formula  space group  method  remark  energy of mixing from La2Ag3Cu and La2Ag3Ni in the Pmm2 structure [meV/atom]
La4Ag6CuNi  Fmm2  OFR2  doubtful: it includes the strain energy of another functional's geometry  0.652